First-principles data

| Formula | System | Theory | Remark | E<sub>rem</sub>, lowest value among the sites found, any ligands sourced from the surface [eV] |
|---|---|---|---|---|
| 4H-SiC(0001), with one H on each top Si atom, after replacing 3.1 H per nm² by F | removal of one surface atom as SiF(g), 0.98 nm² supercell | HSE06//r2SCAN+rVV10 | not checked against measurements; an upper bound; on the hexagonally stacked one of this polytype's two terraces | 9.60 |